Calculated properties

Task: estimate the DFT (r2SCAN) result for MgTi3Ir2NiIn2 in Amm2.
Answer: calculated E_g 0.00 eV

Task: estimate the hybrid DFT (HSE06) result for PoSe3 in Im-3m ((001)-plane biaxial strain: +1.5%).
Answer: calculated E_g 0.00 eV

Q: What does hybrid DFT (HSE06) give for KNbO3 in Pm-3m (at 4 GPa)?
A: The calculated E_g is 2.91 eV.

Q: What does DFT (PBEsol) give for SiGe in I-4m2 (on the lattice of SiSn)?
A: The calculated E_g is 0.00 eV.
As measured, Si0.5Ge0.5 (alloy, amorphous) has an optical gap of 1.43 eV (film, hydrogenated a-Si,Ge:H, about 50 at.% Ge, magnetron sputtered, Tauc plot).

Task: estimate the hybrid DFT (HSE06) result for Ge2SnSiO8 in Pmmm (uniaxial [001] strain of +2%, laterally clamped).
Answer: calculated E_g 3.33 eV

Task: estimate the DD-r2SCANH result for Ta2SnO6 in C2/c.
Answer: calculated E_g 3.59 eV

Q: What does MS1 give for Ta2Co2AlAs in Ama2?
A: The calculated E_g is 0.81 eV.

Task: estimate the DFT (PBEsol) result for Lu3ScO6 in R-3.
Answer: calculated E_g 4.11 eV